Ta5Mo3 (space group Pmm2); DFT-PBEsol; electrical resistivity at 300 K 8.1 μΩ cm
Ti2TaCu6 (space group P6/mmm); DFT-PBEsol; electrical resistivity at 300 K 17.9 μΩ cm
BaZn2SiGe (space group Imm2); DFT-r2SCAN; electrical resistivity at 300 K 40.9 μΩ cm
Mo4InB2P (space group P-6m2); DFT-PBEsol; electrical resistivity at 300 K 28.5 μΩ cm
V3C2 (space group R-3c, No. 167); DFT-PBEsol; electrical resistivity at 300 K 45.0 μΩ cm
TaNbNi2 (space group P4/mmm, No. 123); DFT-PBEsol; electrical resistivity at 300 K 15.7 μΩ cm
TaNi6Zn (space group P-6m2, No. 187); DFT-PBEsol; electrical resistivity at 300 K 23.8 μΩ cm
PtAu (space group R-3m, No. 166); DFT-r2SCAN; electrical resistivity at 300 K 4.0 μΩ cm; vs measured: Au0.5Pt0.5 (alloy): resistivity 43.5 μΩ cm (quenched single-phase solid solution, approximate maximum near 50% Au)
WRu2Ag (space group Ama2, No. 40); DFT-PBEsol; electrical resistivity at 300 K 39.2 μΩ cm
TiInSb (space group P4/nmm); DFT-r2SCAN; electrical resistivity at 300 K 53.0 μΩ cm
MgLaZnIn2 (space group I4mm, No. 107); DFT-r2SCAN; electrical resistivity at 300 K 22.0 μΩ cm
TiCuGe (space group P4/nmm, No. 129); DFT-PBEsol; electrical resistivity at 300 K 14.2 μΩ cm
WPt2Ni (space group I4/mmm, No. 139); DFT-PBEsol; electrical resistivity at 300 K 22.2 μΩ cm
NbVW2 (space group F-43m); DFT-r2SCAN; electrical resistivity at 300 K 8.0 μΩ cm
ZrPdIn2 (space group P4/mmm); DFT-r2SCAN; electrical resistivity at 300 K 14.2 μΩ cm
CuAl2 (space group P2/m); DFT-r2SCAN; electrical resistivity at 300 K 5.9 μΩ cm; vs measured: CuAl2 (body-centered tetragonal, I4/mcm): resistivity 8 μΩ cm
TaTiCN (space group P-6m2, No. 187), constrained to the TaWCN lattice; DFT-PBEsol (remark: doubtful); electrical resistivity at 300 K 84.9 μΩ cm
V2CSn (space group P6_3/mmc, No. 194), constrained to the V2CGe lattice; DFT-PBEsol; electrical resistivity at 300 K 17.2 μΩ cm
SrMgAl (space group P4/nmm, No. 129); DFT-PBEsol; electrical resistivity at 300 K 23.7 μΩ cm
Ti2S (space group P63/mmc); DFT-r2SCAN (remark: doubtful); electrical resistivity at 300 K 96.4 μΩ cm; vs measured: Ti2S (Pnnm): resistivity 300 μΩ cm (293 K)
NbZrCN (space group R3m); DFT-r2SCAN; electrical resistivity at 300 K 32.4 μΩ cm
BaPb3-type yttrium trialuminide; DFT-PBEsol; electrical resistivity at 300 K 17.2 μΩ cm
VIr (space group I4_1/amd, No. 141); DFT-PBEsol; electrical resistivity at 300 K 26.6 μΩ cm
ScPd2Zn3 (space group P6/mmm); DFT-PBEsol; electrical resistivity at 300 K 14.6 μΩ cm